r²SCAN on HSE06 geometries predicts that a cobalt substitutional on hafnium (CoHf) in hafnon (HfSiO4) (charge -1, spin 2, about C2v symmetry, nucleus: Co with 6 O at 2.03 to 2.12 Å, part of the defect and with the most spin) (remark: transition-metal guests' couplings missed their lab check; the orbital term is left out, and may be large; in a test radical the isotropic part was over 25% off the all-electron value) has a one-third of the trace of the ⁵⁹Co hyperfine tensor of -143 MHz and a ⁵⁹Co dipolar hyperfine term A_dip (A_∥ = A_iso + 2A_dip) of 41.7 MHz.
PBEsol predicts that the band of the Al-N stretch of NH2 bonded to Al (one mode per cell) at the reacting site after the step N-H* + SiMe3(NMe2) → N-SiMe3* + HNMe2 on (NH2 + H)/AlN(10-10) at full coverage (one NH2 atop each surface Al, one H atop each surface N) (0.9 nm² cell) (remark: not checked against measurements; the product may have lower forms) has an IR intensity per cell with the field normal to the surface of 17 km/mol.
r²SCAN-D4/SMD//B3LYP-D4 with no outer waters predicts that the aqueous conversion of [Bi(C2H7NO)(OH)(H2O)3]²⁺ (pentagonal pyramidal, singlet, ligand bound by 1 alcohol OH and 1 amine N, protonated at coordinated alcohol O) to [Bi(C2H6NO)(H2O)5]²⁺ (pentagonal bipyramidal, singlet, ligand bound by 1 alcohol O and 1 amine N) (balanced by liquid water; ligand, in any protonation state: ethanolamine) (remark: not checked against measurements) has a standard-state Gibbs free energy change (25 °C) of 6.1 kJ mol⁻¹.
r²SCAN+rVV10//rev-vdW-DF2 predicts that the reaction Rh(C2H4)2(acac)* → Rh(CH3C(O)CHC(CH2)O)(C2H4)2* + H* on Rh(111) precovered with 1.3 acac per nm² (1.57 nm² cell, acac: acetylacetonate) (remark: the same calculation in rev-vdW-DF2 missed its lab check on clean surfaces' barriers; the slab's lower magnetic state isn't used) has a reaction barrier measured from the adsorbed reactant of 0.49 eV and a difference in gas-referenced transition-state energy between the covered and clean surfaces (covered − clean) of 0.26 eV.
rev-vdW-DF2//r²SCAN+rVV10 gives the reaction Cu(SMe2)* + SMe2(g) → Cu(SMe2)2* at a top Cu atom (originally bonded to 3 Cl) on (110) surface of CuCl (1.60 nm² cell) (remark: not checked against measurements; the whole slab distorted, so it may not be the real surface) a ligand uptake energy (negative = exothermic) of -0.80 eV.
PBEsol gives a lone Mg ad-atom on Mo(100) (remark: the same calculation in r2SCAN+rVV10 missed its lab check on metal adatoms) an adatom binding energy relative to the free atom (negative = bound) of -2.420 eV.
DD-PBE0 on r²SCAN geometries predicts that an extra Ti atom in silicon-rich hydrogenated amorphous silicon nitride (SiN:H) with 13% H (mean over cells' lowest sites) (remark: not checked against measurements; the glass is a bond-switching model; the guest binds to a flaw of the glass in some cells) has a (3+/2+) level relative to the valence band maximum of 0.13 eV.
r²SCAN predicts that vacancy-mediated molybdenum diffusion in hexagonal VN (vanadium nitride) (space group No. 187) (on V's site, paired with a vacancy of V) (remark: this method missed its lab check) has a Q at fixed vacancy concentration of 2.78 eV.